Simulation summary

When Cd6ZnBa [P4/mmm, #123] (under biaxial strain of +2% in the (110) plane) is calculated with HSE06, the near-Fermi-level density of states (DOS, window half-width ≈ 0.2 eV) is 0.446 states/eV per atom, the strain energy Es is 4.880 meV/atom and the half-trace of the in-plane stress tensor (compression negative) is 1.415 GPa.